{"compound": "cubic perovskite BaFeO3", "method": "r2SCAN", "density of states within about 0.4 eV of the Fermi level [states/eV per atom]": 0.160, "largest spin moment on one atom [μB]": 3.407}
{"compound": "Sc4Pd2CuGa", "space_group": "R-3m, no. 166", "system": "Al_Ga, 1 out of 4", "method": "r2SCAN+D3(BJ)", "density of states within about 0.4 eV of the Fermi level [states/eV per atom]": 0.600}
{"compound": "AgInSn", "space_group": "F-43m, no. 216", "system": "Ga_In, 1 out of 8", "method": "PBEsol", "remark": "doubtful", "density of states within about 0.4 eV of the Fermi level [states/eV per atom]": 0.343}
{"compound": "A15 Mo3Al", "system": "Ge_Mo, 1 out of 24", "method": "r2SCAN+D3(BJ)-ATM", "density of states within about 0.4 eV of the Fermi level [states/eV per atom]": 0.474}
{"compound": "Zr2Ga", "space_group": "I4/mcm", "method": "TM", "density of states within about 0.4 eV of the Fermi level [states/eV per atom]": 1.076}
{"compound": "Y3ZrRh4", "space_group": "P4/mmm, no. 123", "system": "neutral Va_Rh (8-fold site), 32-site supercell", "method": "HISS", "density of states within about 0.4 eV of the Fermi level [states/eV per atom]": 0.426}
{"compound": "NiIn2", "space_group": "Fm-3m", "method": "LDA", "remark": "doubtful", "density of states within about 0.4 eV of the Fermi level [states/eV per atom]": 0.414}
{"compound": "Pd3In2S2", "space_group": "R-3m, no. 166", "system": "Se_S, 1 out of 8", "method": "HSE06", "density of states within about 0.4 eV of the Fermi level [states/eV per atom]": 0.326}
{"compound": "W3Ni2N", "space_group": "P4132", "system": "P substituting for N, 1 in 4", "method": "SCAN+rVV10", "density of states within about 0.4 eV of the Fermi level [states/eV per atom]": 0.580}
{"compound": "VRuAg2", "space_group": "P4/nmm", "system": "neutral V-on-Ru antisite, 32-atom cell", "method": "r2SCAN", "density of states within about 0.4 eV of the Fermi level [states/eV per atom]": 0.531}
{"compound": "TaSi2", "space_group": "P3112", "system": "Rh substituting for Si, 1 in 18", "method": "HSE06", "density of states within about 0.4 eV of the Fermi level [states/eV per atom]": 0.283}
{"compound": "Cr2Se3", "space_group": "P-31c, no. 163", "system": "Ni_Cr (site 2 of 3), 1 out of 16", "method": "optB86b-vdW", "remark": "doubtful", "density of states within about 0.4 eV of the Fermi level [states/eV per atom]": 0.437, "net spin moment of the cell [μB]": 42.14, "largest spin moment on one atom [μB]": 3.018}